Simulation summary

formula  space group  case  theory  remark  result  measured
TiSnSi2O8  P3, #143  P3 site ordering, fraction of unlike pairs = 100%  rigid-ion Morse (force field)  -  average volume per atom 20.8 Å^3/atom  -
Na6PBi  R-3m, #166  under biaxial strain of +2.4% in the (0001) plane  PBE+D3(BJ)  -  average volume per atom 24.4 Å^3/atom  -
ordered Hf0.5Ti0.5O2  Cmmm, #65  -  HSEsol  -  calculated minimum direct band gap 3.847 eV  -
TiVO4  P-421m, #113  -3% [001] uniaxial strain  PBEsol  -  electronic density of states near the Fermi level (within about 0.4 eV) 0.391 states/eV per atom; spin polarisation of the electronic states near the Fermi level 73.00 %; largest single-site spin moment (m_max) 0.690 μB; E_strained − E_unstrained 10.76 meV per atom; uniaxial stress (tension positive) -11.51 GPa  -
TiInN2  P4/mmm  -  PET-OMat-S (machine-learned potential)  -  softest optical mode frequency at q = 0 (negative if unstable) 42.26 cm^-1  -
In2AlN2Sb  Imm2, #44  -  PBEsol  -  electronic density of states near the Fermi level (within about 0.2 eV) 0.252 states/eV per atom  -
Nb4FeS8  F-43m, #216  -  PET-OMat-S (machine-learned potential)  -  bulk elastic modulus 80 GPa  -
molybdenum borocarbide (Mo2BC)  I-4m2, #119  +2% biaxial strain in (001), no Poisson relaxation  PBEsol  doubtful  E_strained − E_unstrained 17.25 meV per atom  -
silver chromite (AgCrO2)  C2/m, #12  under biaxial strain of -0.75% in the (010) plane  PBEsol  -  largest single-site spin moment (m_max) 2.639 μB; E_strained − E_unstrained 1.587 meV per atom; average of the two in-plane principal stresses (tension taken as positive) -2.688 GPa  -
ZrSnS2Se2  C2, #5  +3% [010] uniaxial strain, lateral dimensions fixed  PET-OMat-S (machine-learned potential)  -  E_strained − E_unstrained 1.980 meV per atom; uniaxial stress (tension positive) 0.643 GPa  -
potassium hexafluoroantimonate(V) (KSbF6)  P42/mcm, #132  at p = 5 GPa  PBEsol  -  average volume per atom 14.5 Å^3/atom  -
VMoSe2Te2  P-6m2, #187  -  LDA  -  average volume per atom 21.7 Å^3/atom  -
Co2TiAl4  Cm  -  r2SCAN  -  a 9.161 Å; unit-cell parameter b 2.849 Å; unit-cell parameter c 7.133 Å; ρ 4.886 g/cm3; mean nearest-neighbour (NN) spacing 2.497 Å; conventional unit cell angle β 92.54 °  -
GaAl2P3  I-4m2, #119  under biaxial strain of +2% in the (100) plane  GW (G0W0@PBEsol)  -  calculated minimum direct band gap 2.472 eV  -
ScGaAl4N6  Cm  -  PBE  -  m_e* 0.32 mₑ  -
NbCl2Br2  Cm, #8  at p = 6 GPa  PBE+D3(BJ)  -  longest Br–neighbour distance in the first coordination sphere 2.621 Å; volume change -17.02 %  -
Sr3SnZr2O9  Cmmm, #65  at p = 12 GPa  PBEsol  -  average volume per atom 13.0 Å^3/atom  -
c-boron nitride  -  -  non-SCC DFTB+LJ (tight binding)  doubtful: it includes the strain energy of another functional's geometry  relative energy vs. the P63/mmc polymorph 388.5 meV per atom  -
In5ScN6  R3, #146  -  PBEsol  -  direction-averaged hole mass m_h (harmonic mean) 0.310 mₑ  -
Pb2GaNbO6  P4/mmm  -  HSE06@PBE  -  calculated E_g 2.83 eV  -
LaGaIn2O6  R3, #146  -  HSE06  -  calculated minimum direct band gap 3.511 eV  -
Sr2HfSnO6  C2/m, #12  at p = 3 GPa  PBE  -  longest Sn–neighbour distance in the first coordination sphere 2.077 Å; volume change -1.905 %  -
ReMoO6  Pmm2, #25  -4.5% [010] uniaxial strain, lateral dimensions fixed  PBEsol  -  mean nearest-neighbour (NN) spacing 1.812 Å; smallest first-neighbour distance of molybdenum 1.739 Å; longest Mo–neighbour distance in the first coordination sphere 2.063 Å  -
CsCl-type rubidium bromide  -  -  HSE06@PBE  -  calculated E_g 5.17 eV  RbBr (rocksalt, Fm-3m): band gap 7.4 eV